Computed values

crystal  symmetry  case  experiment  method  remark  result
Hf4C3N  #221  -  -  DFT-LDA  -  density of states N(E) averaged over approximately E_F ± 0.4 eV 0.198 states/eV per atom
YZrCl2  -  sheet  -  DFT (PBE)  doubtful  work function 4.89 eV
2H-tin(IV) sulfide  -  under +1.6% of biaxial strain in the (0001) plane  unstrained SnS2 (hP3, P-3m1): a = 3.64 Å  PBE+D3(BJ)  -  lattice constant a 3.728 Å; unit cell dimension c 5.716 Å
InGaS2  -  two-dimensional (2D) nanosheet  -  hybrid DFT (HSE06)  doubtful  electron affinity χ 4.04 eV
SnGeSb2Te5  #8  -  -  DFT-LDA  -  calculated VBM–CBM gap 0.00 eV
hexagonal indium(III) nitride  -  (11-20) surface, 3.5 Å film  -  PET-MAD-S 1.6+D3(BJ) (machine-learned potential)  -  surface energy 1.43 J m-2
InGa3AlAs5  #8  -  -  DFT (PBE)  -  shortest interatomic distance d_min 2.480 Å
TiW  #65  (010) surface, 6.8 Å film  -  optB88-vdW  doubtful: it includes the strain energy of another functional's geometry  surface energy 2.60 J m-2
Li4GeSiS6  #8  (010) surface, 11.8 Å film  -  DFT (PBEsol)  -  electron affinity χ 3.60 eV
TaTiSi2  -  (010) film, about 10 Å thick (on the ordered crystal's own axes), with V for the outermost Ta  -  DFT (PBEsol)  -  electronic DOS g(E_F) 0.445 states/eV per atom; DOS spin polarization near E_F 15.50 %; maximum spin magnetic moment on a single atom 1.378 μ_B
Ga5P2As3  #8  (010) surface, 7.9 Å film  -  DFT (PBEsol)  -  electron affinity χ 4.13 eV
antiperovskite Ca3SnO  Pm-3m  P substituting for O, 1 in 7  -  PBE+D3(BJ)  doubtful: it includes the strain energy of another functional's geometry  substitution energy E_sub 5.51 eV